bismuth gallium oxide BiGaO3 (space group Pmc21) / r2SCAN / shear modulus 57 GPa / Young's modulus 145 GPa
Ga2Ge3O9 (space group Cm), temperature: 300 / HSE06 / lattice thermal conductivity in its best direction at 300 K by the Boltzmann equation in HSE06 31.57 W/(m K) / mean lattice thermal conductivity with one isotope of each element at 300 K by the Boltzmann equation in HSE06 19.45 W/(m K) / share of the heat-carrying phonons' scattering that is by four-phonon collisions at 300 K by the Boltzmann equation in HSE06 4.1 % / free path beyond which half of the heat is carried at 300 K by the Boltzmann equation in HSE06 57.1 nm / lattice thermal conductivity along a at 300 K by the Boltzmann equation in HSE06 10.13 W/(m K) / lattice thermal conductivity along b at 300 K by the Boltzmann equation in HSE06 31.57 W/(m K)